Computed values

rearranged bare β-Si3N4(0001) after HF adsorption to a coverage of 2.7 nm⁻², reaction HF(g) → HF(surface, split or whole), surface area of 1.50 nm² per cell by HSE06//r2SCAN+rVV10 (remark: not checked against measurements; a rebuilt layer, which a real surface needn't reach; its edge-sharing tetrahedra may be unusually reactive) -> average reaction energy from zero to this coverage -4.00 eV, mean ΔE_rxn from 1.3 nm⁻² up to this coverage -3.85 eV
initially clean Si(100)-p(2×2) with buckled dimers after adsorption of 13.5 S atoms per nm², reaction H2S(g) → S(surface) + H2(g), surface area of 1.18 nm² per cell by r2SCAN+rVV10 (remark: this method missed its lab check on metals; a rebuilt layer, which a real surface needn't reach) -> average reaction energy from zero to this coverage -1.37 eV
initially bare 4H-SiC(11-20) slab + 14.9 F nm⁻², reaction F(g) → F(surface), surface area of 1.07 nm² per cell by HSE06//r2SCAN+rVV10 (remark: r2SCAN+rVV10 missed its lab check on metals; a rebuilt layer, which a real surface needn't reach) -> average reaction energy from zero to this coverage -5.05 eV
tetragonal SrTiO3(001) in a reconstructed, hydroxylated SrO-terminated form with OH shared between two Sr and lattice OH, after F substitution of 5.0 OH nm⁻², reaction OH(surface) + HF(g) → F(surface) + H2O(g), surface area of 1.21 nm² per cell by (RPA+rSE)@PBEsol//r2SCAN+rVV10 (remark: not checked against measurements; rSE may overbind here) -> average reaction energy from zero to this coverage -0.68 eV
N/Ru(10-10) with 13.1 N atoms nm⁻² adsorbed on the originally clean surface, reaction NH3(g) → N(surface) + 3/2 H2(g), surface area of 0.92 nm² per cell by r2SCAN+rVV10 (remark: this method missed its lab check; a rebuilt layer, which a real surface needn't reach; r2SCAN+rVV10's magnetism here may be an artefact) -> average reaction energy from zero to this coverage 0.64 eV
α-quartz SiO2(0001) with 9.7 F per nm², after adsorption of 1.4 HF per nm², reaction HF(g) → HF(surface, split or whole), surface area of 1.44 nm² per cell by rev-vdW-DF2//r2SCAN+rVV10 (remark: not checked against measurements; a rebuilt layer, which a real surface needn't reach) -> average reaction energy from zero to this coverage -0.45 eV, mean ΔE_rxn from 0.7 nm⁻² up to this coverage -0.50 eV
H/Rh(100) with 10.5 H atoms nm⁻² adsorbed on the originally clean surface, reaction 1/2 H2(g) → H(surface), surface area of 1.15 nm² per cell by RPBE//r2SCAN+rVV10 (remark: r2SCAN+rVV10 missed its lab check; r2SCAN+rVV10's magnetism here may be an artefact) -> average reaction energy from zero to this coverage -0.34 eV, mean ΔE_rxn from 7.0 nm⁻² up to this coverage -0.30 eV
hydroxylated m-ZrO2(001) [7.5 bridging OH nm⁻², 0.9 OH nm⁻² → F], reaction OH(surface) + HF(g) → F(surface) + H2O(g), surface area of 1.07 nm² per cell by rev-vdW-DF2//r2SCAN+rVV10 (remark: not checked against measurements) -> average reaction energy from zero to this coverage -0.46 eV
Ge(100)-(2×1) with singly H-capped dimer atoms and 1.6 O/nm² adsorbed, reaction O(g) → O(surface), surface area of 1.28 nm² per cell by RPBE//r2SCAN+rVV10 (remark: r2SCAN+rVV10 missed its lab check on metals; a rebuilt layer, which a real surface needn't reach) -> average reaction energy from zero to this coverage -5.13 eV
initially bare GaAs(110), after adsorbing 4.4 F per nm², reaction F(g) → F(surface), 1.35 nm² cell by HSE06//r2SCAN+rVV10 (remark: r2SCAN+rVV10 missed its lab check on metals; a rebuilt layer, which a real surface needn't reach) -> average reaction energy from zero to this coverage -4.13 eV